Calculated properties

cubic AlMo6Si in Pm-3, arsenic replacing silicon, 1/4 substitution; PBEsol (remark: doubtful: it includes the strain energy of another functional's geometry); substitution energy: 0.92 eV